Simulation summary

1. amorphous In-Ga mixed oxide with a molar In-to-Ga ratio of 1:2, O atom (neighbours Ga at 1.91 Å (which has 4 O), Ga at 1.95 Å (4 O), In at 2.15 Å (5 O); 1.7 Å from the defect) at an O vacancy (charge +2; the missing O was bonded to 1 In and 2 Ga; nearest metals Ga at 1.8 Å, In at 2.1 Å, Ga at 2.6 Å, Ga at 3.2 Å and In at 3.3 Å): r²SCAN (remark: such values missed their lab check; a learned potential made the glass; includes a lasting rearrangement of the glass) ¹⁷O quadrupolar coupling constant C_Q 6.09 MHz, EFG asymmetry parameter η 0.60
2. amorphous In-Ga mixed oxide with a molar In-to-Ga ratio of 2:1, O atom (bonded to 2 In and 2 Ga; 3.64 Å from the defect) at an O vacancy (charge 0; the missing O was bonded to 1 In and 2 Ga; nearest metals In at 1.8 Å, Ga at 1.8 Å, Ga at 2.7 Å, Ga at 3.0 Å and In at 3.6 Å): LAK on r2SCAN geometries (remark: such values missed their lab check; a learned potential made the glass; the structure isn't a minimum in HSE06; it may ionize in a larger cell) ¹⁷O quadrupolar coupling constant C_Q 1.47 MHz
3. amorphous In-Ga mixed oxide with a molar In-to-Ga ratio of 1:1, O atom (bonded to 3 In and 1 Ga at 2.09 to 2.51 Å), defect-free, quenched sample 8: r2SCAN with semicore states (remark: such values missed their lab check; a learned potential made the glass) ¹⁷O quadrupolar coupling constant C_Q -3.61 MHz
4. amorphous phase of In-Ga-Zn-O with 1:1:2 cation stoichiometry, O atom (bonded to 2 In and 2 Zn; 2.04 Å from the defect) at an O vacancy with one H 4.3 Å away (charge -1; as H on metal; the missing O was bonded to 2 In and 2 Zn; the metals nearest to the vacant site are In at 1.7 Å, Zn at 1.9 Å, Zn at 2.0 Å, Zn at 2.6 Å and Zn at 3.3 Å): LAK on r2SCAN geometries (remark: such values missed their lab check; a learned potential made the glass; it may ionize in a larger cell; metals trap two of the electrons, and in HSE06 such forms are almost never as stable as charge +1; includes a lasting rearrangement of the glass) ¹⁷O quadrupolar coupling constant C_Q 1.68 MHz
5. amorphous phase of In-Ga-Zn-O with 2:1:1 cation stoichiometry, O atom (bonded to 1 In and 2 Ga; 3.31 Å from the defect) at an O vacancy holding one H (charge -1; as H on metal; the missing O was bonded to 1 Ga and 2 Zn; nearest metals Zn at 1.6 Å, Ga at 1.6 Å, Zn at 2.6 Å, Zn at 2.7 Å and Zn at 3.4 Å): LAK on r2SCAN geometries (remark: such values missed their lab check; a learned potential made the glass; it may ionize in a larger cell; metals trap two of the electrons, and in HSE06 such forms are almost never as stable as charge +1) ¹⁷O quadrupolar coupling constant C_Q 4.68 MHz
6. amorphous phase of In-Ga-Zn-O with 2:3:1 cation stoichiometry, O atom (bonded to 1 In, 1 Ga and 1 Zn; 3.30 Å from the defect) at an O vacancy (charge 0; the missing O was bonded to 1 In, 1 Ga and 2 Zn; nearest metals Ga at 1.3 Å, Zn at 1.8 Å, Zn at 1.9 Å, In at 2.4 Å and In at 3.3 Å): LAK on r2SCAN geometries (remark: such values missed their lab check; a learned potential made the glass) ¹⁷O quadrupolar coupling constant C_Q 4.39 MHz
7. amorphous phase of In-Ga-Zn-O with 1:3:6 cation stoichiometry, O atom (bonded to 3 Ga; 3.09 Å from the defect) at an O vacancy holding one H (charge -1; as H on metal; the missing O was bonded to 1 Ga and 3 Zn; nearest metals Zn at 1.9 Å, Zn at 2.0 Å, Ga at 2.1 Å, Zn at 2.7 Å and Ga at 2.8 Å): r²SCAN (remark: such values missed their lab check; a learned potential made the glass; metals trap two of the electrons, and in HSE06 such forms are almost never as stable as charge +1) ¹⁷O quadrupolar coupling constant C_Q 5.08 MHz, EFG asymmetry parameter η 0.21
8. amorphous Ga-Zn mixed oxide with a molar Ga-to-Zn ratio of 1:5, O atom (bonded to 1 Ga and 3 Zn; 3.96 Å from the defect) at interstitial H (charge -1; as a hydroxyl; nearest metals Zn at 2.5 Å, Zn at 2.5 Å, Zn at 3.3 Å, Zn at 3.4 Å and Zn at 3.6 Å): HSE06 on r2SCAN geometries (remark: such values missed their lab check; a learned potential made the glass; it may ionize in a larger cell; metals trap two of the electrons, and in HSE06 such forms are almost never as stable as charge +1) ¹⁷O quadrupolar coupling constant C_Q 2.91 MHz
9. amorphous In-Zn mixed oxide with a molar In-to-Zn ratio of 1:3, O atom (bonded to 2 In and 2 Zn at 1.92 to 2.28 Å), defect-free, quenched sample 6: LAK on r2SCAN geometries (remark: such values missed their lab check; a learned potential made the glass) ¹⁷O quadrupolar coupling constant C_Q -2.37 MHz
10. amorphous phase of In-Ga-Zn-O with 3:1:1 cation stoichiometry, O atom (bonded to 2 In, 1 Ga and 1 Zn at 1.86 to 2.22 Å), defect-free, quenched sample 6: LAK on r2SCAN geometries (remark: such values missed their lab check; a learned potential made the glass) ¹⁷O quadrupolar coupling constant C_Q -1.83 MHz
11. amorphous In-Ga-Zn oxide (In:Ga:Zn = 3:2:1), O atom (bonded to 1 In and 2 Ga; 2.83 Å from the defect) at an O vacancy (charge 0; the missing O was bonded to 2 In and 2 Ga; nearest metals Ga at 1.7 Å, Ga at 1.8 Å, In at 2.0 Å, In at 2.4 Å and In at 3.5 Å): LAK on r2SCAN geometries (remark: such values missed their lab check; a learned potential made the glass; includes a lasting rearrangement of the glass) ¹⁷O quadrupolar coupling constant C_Q 4.31 MHz
12. amorphous phase of In-Ga-Zn-O with 2:1:3 cation stoichiometry, O atom (bonded to 1 In, 1 Ga and 2 Zn; 3.62 Å from the defect) at an O vacancy holding one H (charge -1; as H on metal; the missing O was bonded to 1 In and 3 Zn; nearest metals In at 1.6 Å, Zn at 2.0 Å, Zn at 2.0 Å, Zn at 2.2 Å and Zn at 3.1 Å): HSE06 on r2SCAN geometries (remark: such values missed their lab check; a learned potential made the glass; it may ionize in a larger cell; metals trap two of the electrons, and in HSE06 such forms are almost never as stable as charge +1) ¹⁷O quadrupolar coupling constant C_Q 4.41 MHz
13. amorphous phase of In-Ga-Zn-O with 2:1:2 cation stoichiometry, O atom (bonded to 1 In, 1 Ga and 1 Zn at 1.87 to 2.12 Å), defect-free, quenched sample 5: LAK on r2SCAN geometries (remark: such values missed their lab check; a learned potential made the glass) ¹⁷O quadrupolar coupling constant C_Q 5.06 MHz
14. amorphous phase of In-Ga-Zn-O with 1:3:2 cation stoichiometry, O atom (bonded to 2 Ga and 1 Zn at 1.85 to 1.96 Å), defect-free, quenched sample 6: r2SCAN with semicore states (remark: such values missed their lab check; a learned potential made the glass; the sign means little, as η is near 1) ¹⁷O quadrupolar coupling constant C_Q -4.39 MHz
15. amorphous phase of In-Ga-Zn-O with 4:1:1 cation stoichiometry, O atom (bonded to 1 In and 2 Zn; 3.85 Å from the defect) at interstitial H (charge +1; as a hydroxyl; nearest metals Ga at 2.7 Å, Ga at 2.7 Å, In at 2.8 Å, In at 2.8 Å and In at 3.0 Å): HSE06 on r2SCAN geometries (remark: such values missed their lab check; a learned potential made the glass) ¹⁷O quadrupolar coupling constant C_Q 5.49 MHz
16. amorphous phase of In-Ga-Zn-O with 5:1:6 cation stoichiometry, O atom (bonded to 2 In and 2 Zn at 1.96 to 2.35 Å), defect-free, quenched sample 5: r2SCAN with semicore states (remark: such values missed their lab check; a learned potential made the glass) ¹⁷O quadrupolar coupling constant C_Q 2.50 MHz
17. amorphous In-Zn mixed oxide with a molar In-to-Zn ratio of 2:1, O atom (bonded to 3 In and 1 Zn at 2.08 to 2.27 Å), defect-free, quenched sample 5: LAK on r2SCAN geometries (remark: such values missed their lab check; a learned potential made the glass) ¹⁷O quadrupolar coupling constant C_Q 1.63 MHz
18. amorphous In-Ga mixed oxide with a molar In-to-Ga ratio of 1:5, O atom (bonded to 4 Ga; 2.64 Å from the defect) at interstitial H (charge -1; as H on metal; nearest metals Ga at 1.6 Å, Ga at 2.1 Å, In at 2.9 Å, Ga at 3.0 Å and Ga at 3.0 Å): LAK on r2SCAN geometries (remark: such values missed their lab check; a learned potential made the glass; usually not the lowest form at this charge) ¹⁷O quadrupolar coupling constant C_Q -1.77 MHz
19. amorphous InGaZnO4 quenched at 270 K/ps, O atom (bonded to 1 In and 2 Ga; 2.61 Å from the defect) at interstitial H (charge +1; as a hydroxyl; nearest metals Ga at 2.4 Å, Zn at 2.5 Å, Ga at 3.2 Å, Ga at 3.3 Å and In at 3.4 Å): LAK on r2SCAN geometries (remark: such values missed their lab check; a learned potential made the glass) ¹⁷O quadrupolar coupling constant C_Q 4.61 MHz
20. amorphous phase of In-Ga-Zn-O with 1:4:1 cation stoichiometry, O atom (bonded to 2 Ga; to 3 Ga without the defect; 1.55 Å from the defect) at interstitial H (charge -1; as a hydroxyl; nearest metals Ga at 2.2 Å, Ga at 2.7 Å, Ga at 2.7 Å, Ga at 2.8 Å and In at 3.0 Å): r²SCAN (remark: such values missed their lab check; a learned potential made the glass; metals trap two of the electrons, and in HSE06 such forms are almost never as stable as charge +1; includes a lasting rearrangement of the glass) ¹⁷O quadrupolar coupling constant C_Q -4.24 MHz, EFG asymmetry parameter η 0.81
21. amorphous Ga-Zn mixed oxide with a molar Ga-to-Zn ratio of 5:1, O atom (bonded to 3 Ga at 1.85 to 1.89 Å) (the 3rd highest in coupling of 3 such), defect-free, quenched sample 6: r2SCAN with semicore states (remark: such values missed their lab check; a learned potential made the glass) ¹⁷O quadrupolar coupling constant C_Q 5.04 MHz
22. amorphous In-Zn mixed oxide with a molar In-to-Zn ratio of 1:2, O atom (bonded to 3 In and 1 Zn; 3.96 Å from the defect) at an O vacancy holding one H (charge -1; as H on metal; the missing O was bonded to 4 Zn; nearest metals Zn at 1.8 Å, Zn at 1.8 Å, Zn at 2.0 Å, Zn at 2.1 Å and Zn at 2.9 Å): r²SCAN (remark: such values missed their lab check; a learned potential made the glass; it may ionize in a larger cell; metals trap two of the electrons, and in HSE06 such forms are almost never as stable as charge +1) ¹⁷O quadrupolar coupling constant C_Q -2.00 MHz, EFG asymmetry parameter η 0.73
23. amorphous phase of In-Ga-Zn-O with 4:2:3 cation stoichiometry, O atom (bonded to 1 In, 1 Ga and 2 Zn; 3.27 Å from the defect) at an O vacancy (charge +2; the missing O was bonded to 1 In, 1 Ga and 1 Zn; nearest metals In at 2.3 Å, Zn at 2.7 Å, Zn at 2.7 Å, Ga at 3.2 Å and Ga at 3.4 Å): HSE06 on r2SCAN geometries (remark: such values missed their lab check; a learned potential made the glass; includes a lasting rearrangement of the glass) ¹⁷O quadrupolar coupling constant C_Q 1.41 MHz
24. amorphous Ga-Zn mixed oxide with a molar Ga-to-Zn ratio of 1:1, O atom (bonded to 1 Ga and 2 Zn; 3.57 Å from the defect) at an O vacancy holding one H (charge +1; as H on metal; the missing O was bonded to 2 Ga and 1 Zn; nearest metals Ga at 1.5 Å, Ga at 2.1 Å, Zn at 2.3 Å, Ga at 3.3 Å and Ga at 3.4 Å): HSE06 on r2SCAN geometries (remark: such values missed their lab check; a learned potential made the glass) ¹⁷O quadrupolar coupling constant C_Q 5.38 MHz
25. amorphous phase of In-Ga-Zn-O with 1:1:4 cation stoichiometry, O atom (bonded to 1 In and 3 Zn at 1.89 to 2.23 Å), defect-free, quenched sample 6: r2SCAN with semicore states (remark: such values missed their lab check; a learned potential made the glass) ¹⁷O quadrupolar coupling constant C_Q -2.21 MHz
26. amorphous In-Zn mixed oxide with a molar In-to-Zn ratio of 1:1, O atom (bonded to 1 In and 2 Zn; 3.15 Å from the defect) at an O vacancy holding one H (charge -1; as H on metal; the missing O was bonded to 1 In and 2 Zn; nearest metals Zn at 1.8 Å, In at 2.4 Å, Zn at 2.4 Å, In at 3.4 Å and Zn at 3.7 Å): LAK on r2SCAN geometries (remark: such values missed their lab check; a learned potential made the glass; it may ionize in a larger cell; metals trap two of the electrons, and in HSE06 such forms are almost never as stable as charge +1) ¹⁷O quadrupolar coupling constant C_Q 4.10 MHz
27. amorphous Ga-Zn oxide (Ga:Zn = 2:1), O atom (bonded to 3 Ga; 2.54 Å from the defect) at an O vacancy holding one H (charge +1; as H on metal; the missing O was bonded to 2 Ga and 1 Zn; nearest metals Ga at 1.9 Å, Zn at 2.0 Å, Ga at 2.5 Å, Ga at 2.5 Å and Zn at 3.5 Å): HSE06 on r2SCAN geometries (remark: such values missed their lab check; a learned potential made the glass; includes a lasting rearrangement of the glass) ¹⁷O quadrupolar coupling constant C_Q 5.88 MHz
28. amorphous Ga-Zn mixed oxide with a molar Ga-to-Zn ratio of 1:2, O atom (bonded to 3 Ga; 2.77 Å from the defect) at an O vacancy holding one H (charge +1; as H on metal; the missing O was bonded to 1 Ga and 3 Zn; nearest metals Ga at 1.8 Å, Zn at 2.3 Å, Zn at 2.4 Å, Zn at 2.5 Å and Zn at 3.6 Å): LAK on r2SCAN geometries (remark: such values missed their lab check; a learned potential made the glass) ¹⁷O quadrupolar coupling constant C_Q 5.35 MHz
29. amorphous In-Ga-Zn oxide (In:Ga:Zn = 1:2:1), O atom (of a hydroxyl; neighbours Ga at 2.03 Å (which has 5 O), Zn at 2.04 Å (4 O), In at 2.16 Å (6 O); H at 0.994 Å; 0.99 Å from the defect) at interstitial H (charge +1; as a hydroxyl; nearest metals Zn at 2.4 Å, Ga at 2.5 Å, In at 2.7 Å, Zn at 2.8 Å and Zn at 2.9 Å): LAK on r2SCAN geometries (remark: such values missed their lab check; a learned potential made the glass) ¹⁷O quadrupolar coupling constant C_Q -5.30 MHz, EFG asymmetry parameter η 0.26
30. amorphous In-Zn oxide (In:Zn = 5:1), O atom (neighbours Zn at 2.01 Å (which has 3 O), In at 2.05 Å (6 O), Zn at 2.09 Å (4 O), In at 2.18 Å (6 O); 2.76 Å from the defect) at an O vacancy (charge 0; the missing O was bonded to 1 In and 2 Zn; nearest metals Zn at 1.6 Å, Zn at 1.6 Å, In at 1.8 Å, In at 3.1 Å and In at 3.6 Å): HSE06 on r2SCAN geometries (remark: such values missed their lab check; a learned potential made the glass) ¹⁷O quadrupolar coupling constant C_Q 3.14 MHz, EFG asymmetry parameter η 0.80
31. amorphous In-Ga oxide (In:Ga = 3:1), O atom (bonded to 3 In and 1 Ga; 3.49 Å from the defect) at interstitial H (charge +1; as a hydroxyl; nearest metals In at 2.5 Å, In at 2.7 Å, In at 2.9 Å, In at 3.2 Å and In at 3.3 Å): LAK on r2SCAN geometries (remark: such values missed their lab check; a learned potential made the glass) ¹⁷O quadrupolar coupling constant C_Q 1.93 MHz